Calculations on a Ga atom (bonded to 4 O; to 5 O without the defect; 2.28 Å from the defect) at an O vacancy holding one H (charge +1; as H on metal; the missing O was bonded to 3 Ga; nearest metals Ga at 1.7 Å, Ga at 2.3 Å, Ga at 2.5 Å, Ga at 2.9 Å and Ga at 3.3 Å) in amorphous Ga-Zn-O with Ga:Zn = 5:1 with r2SCAN meta-GGA (remark: not checked against measurements; a learned potential made the glass; without the cell's charged background, about 0.2 eV higher per unit of positive charge; with the core hole its sign may differ) yield a Ga 1s XPS binding energy shift (initial-state approximation) referenced to the mean of all Ga sites in the defect-free film of 0.10 eV and a defect-induced initial-state shift in the Ga 1s binding energy of the same atom of 0.24 eV.
Calculations on a Ga atom (bonded to 5 O; 3.45 Å from the defect) at interstitial H (charge -1; as H on metal; nearest metals Ga at 1.5 Å, Ga at 2.6 Å, Ga at 2.7 Å, In at 2.8 Å and Ga at 3.1 Å) in amorphous In-Ga oxide (In:Ga = 1:5) with r2SCAN meta-GGA (remark: not checked against measurements; a learned potential made the glass; usually not the lowest form at this charge; includes a lasting rearrangement of the glass; without the cell's charged background, about 0.2 eV higher per unit of positive charge; with the core hole its sign may differ) yield a Ga 1s XPS binding energy shift (initial-state approximation) referenced to the mean of all Ga sites in the defect-free film of -0.62 eV and a defect-induced initial-state shift in the Ga 1s binding energy of the same atom of -0.11 eV.